Computed values

crystal	case	functional	result
cuprite (cuprous oxide)	Na-Na pair (NaCu–NaCu), charge state 0	r²SCAN	Bader charge of one Cu atom 7.1 Å from the defect center 0.56 e
bare Cu(111)	surface Cu atom (bonded to 9 Cu, and to N of the adsorbate; 0.3 Å above the adsorbate-free surface's top heavy atom; one of 2 alike) beside intact adsorbed Hf(NEtMe)4, coverage 0.67 per nm²	r²SCAN on r²SCAN+rVV10 geometries	Bader effective charge of copper in the ground state 0.07 e; Bader charge on Cu in the core-hole state, including the charge of the hole 0.56 e